First-principles data

Formula & Space group & Theory & Result & experimental value \\
\hline
F$_4$NaTl & P3$_1$21 & r2SCAN & maximum phonon wavenumber 467 cm^-1; highest zone-center longitudinal optical phonon frequency 467 cm^-1; mean vibrational frequency 226 cm^-1; Debye temperature from the mean phonon frequency 433 K; largest phonon DOS gap 0 cm^-1; zero-point energy (ZPE) 42.0 meV atom⁻¹ & - \\
trigonal selenium & - & r²SCAN+rVV10 & maximum phonon wavenumber 257 cm^-1; mean vibrational frequency 131 cm^-1; Debye temperature from the mean phonon frequency 251 K; largest phonon DOS gap 41 cm^-1; zero-point energy (ZPE) 24.3 meV atom⁻¹; specific heat capacity at constant volume c$_V$ (T = 298 K) 0.303 J/g·K & Debye temperature = 145 K (hexagonal, 300 K) \\